Simulation summary

crystal  symmetry  system  lab value  functional  result
HfN (hafnium nitride)  P63/mmc, no. 194  -  HfN (Fm-3m): shear modulus 141 GPa (isotropic average); HfN (NaCl type, Fm-3m): Young's modulus 464 GPa  r²SCAN  rigidity modulus 174 GPa; E-modulus 432 GPa
YAlTeO6  P312, no. 149  temperature: 300  -  r²SCAN  highest principal lattice thermal conductivity (LTC) at room temperature from an r2SCAN phonon BTE calculation 13.96 W/m·K; Tr(κL)/3 of the isotopically pure material at room temperature (BTE, r2SCAN functional) 13.08 W/m·K; 4ph scattering rate Γ_4ph normalised by the total rate for heat-carrying modes at room temperature (BTE with r2SCAN force constants) 2.5 %; thermal-conductivity-weighted median phonon mean free path at room temperature from r2SCAN BTE calculations 47.1 nm; aa component of the lattice thermal conductivity tensor at room temperature (BTE with r2SCAN force constants) 13.96 W/m·K; b-axis κl at room temperature obtained by solving the BTE with the r²SCAN functional 13.96 W/m·K
Ca7Si16O39  R3, no. 146  -  -  r²SCAN  calculated band-gap energy 3.55 eV
MgAlSiAs3  C2221  -  -  r²SCAN  rigidity modulus 37 GPa; E-modulus 93 GPa
(110)-oriented ordered Cd0.75Zn0.25Se surface  P-43m, no. 215  -  -  r2SCAN+rVV10  surface energy γ 0.49 J m⁻²
LuAuGe  F-43m, no. 216  -  -  r²SCAN  net magnetization 0.00 μ_B/atom
Pb2FeOsO6  R3, no. 146  wavelength: 193  -  HSE06  refractive index n at 193 nm from the HSE06 band structure 2.42; birefringence Δn (λ = 193 nm, HSE06 bands) 0.019
Zn(OH)2·H2O  P31c  (10-10) surface  -  r²SCAN  surface energy γ 0.26 J m⁻²